Within r²SCAN, Ag2SiTe4Zn (I-4, no. 82) (temperature: 300, carriers: electrons, doping: 19) is found to have an AMSET-calculated n-type mobility at 300 K along the axis with the second-highest mobility of 876 cm² V⁻¹ s⁻¹, a relative contribution of polar optical phonons to electron scattering in the pure crystal at 300 K of 93 %, an electron POP scattering rate at 300 K (undoped crystal) of 12.0 per ps, a μ_e (n = 10¹⁹ cm⁻³, 300 K, AMSET) of 476 cm² V⁻¹ s⁻¹, an electrical conductivity at an electron concentration of 10¹⁹ cm⁻³ and 300 K (AMSET) of 762 S/cm and a maximum n-type power factor along the best axis at 300 K (AMSET) of 14.0 μW/(cm K²).